Calculated properties

## Ga2BiLaO6 [Imm2, no. 44], lattice parameters set to LaBiAl2O6 values
RS-DDH+SOC results
calculated smallest direct gap: 4.121 eV

## wurtzite beryllium telluride, (11-20) in-plane biaxial strain of +0.75%
evGW0@r²SCAN results
calculated smallest direct gap: 4.029 eV
experiment: unstrained BeTe (F-43m): smallest direct gap 4.1 eV (298 K)